First-principles data

ZnO:Nb (P6₃mc) with [Nb] = 5.9×10²⁰ cm⁻³ (1.39% of Zn sites) (periodic charge-neutral dopants, lattice of the undoped crystal from r2SCAN, site point group m, no spin-orbit coupling) was studied in TASK on r2SCAN geometries (remark: not checked against measurements; another form is close in energy, and other methods may prefer it), where its Ē_d,maj − E_V of the lowest Nb d level in the CB equals 2.48 eV, its onset of the lowest majority-spin Nb d-derived states in the conduction band above the VBM equals 2.48 eV, its upper edge of the lowest majority-spin Nb d band in the conduction band, above the VBM equals 2.49 eV, its occupancy of the lowest majority-spin Nb d resonance in the conduction band equals 100 % and its share on Nb of the lowest majority-spin Nb d level in the conduction band equals 76 %.